| Compound | Space group | Functional | V/N [Å3/atom] |
|---|---|---|---|
| GeO₃Zn | No. 155 | MACE-MPA-0 (machine-learned potential) | 10.2 |